Calculated properties

At the rVV10 level, GeSb₂Te₄ (R3m) (+2% biaxial strain in the (0001) plane, other dimensions held) shows an energy relative to the unstrained cell of 6.750 meV/atom and a mean in-plane stress, positive in tension of 1.555 GPa.
At the DFT (r2SCAN) level, CGeSi₂ (P-4m2) (at 2.5 GPa) shows a resistivity times mean free path, ρλ (along c) of 77.87 10⁻¹⁶ Ω m².